DFT results

surface reaction CH3C(O)CHC(CH2)O* + O* ⟶ CH2C(O)CHC(CH2)O* + OH* on the Rh(100) slab | rev-vdW-DF2 (remark: a lower path, on which other bonds change too, may exist) | length of the breaking C-H bond in the transition state: 1.39 Å | transition-state H–O distance for the bond being formed: 1.21 Å | modulus of the imaginary harmonic frequency of the transition structure on a rigid slab: 1135 cm⁻¹ | total net Bader charge of the adsorbed species in the TS geometry: -1.38 e | zero-point energy contribution to the forward activation barrier: -0.11 eV